Simulation summary

Within transition-state theory on ωB97M-V//r2SCAN+rVV10, HfCl4 adsorbed on a full inhibitor layer of octylphosphonic acid (bound by OctPO3H2 + OH* → PC8H18O3* + H2O; 4.1 per nm²) on a-SiO₂ with a surface OH coverage of 4.1 per nm² (surface cell area 1.45 nm², p = 10 Pa) (remark: not checked against measurements; one patch of a glass that a learned potential made; the slab has a lower form; with estimated vibrations) is found to have a log10 of the equilibrium fractional coverage by the intact molecule, ignoring reactions (250 °C) of -8.2. Within r2SCAN+rVV10, the reaction Ru(EtCp)2 → Ru(EtCp)* + EtCp* (Ru(EtCp)2 = bis(ethylcyclopentadienyl)ruthenium) at a full inhibitor layer of (dimethylamino)trimethylsilane (bound by SiMe3(NMe2) → SiC5H14N* + ½ H2; 1.9 per nm²), less one molecule per cell, on Ir (111), bare (slab cell with a surface area of 1.59 nm²) (remark: not checked against measurements) is found to have a reaction energy (from the separated reactants to the adsorbed products) of -1.99 eV.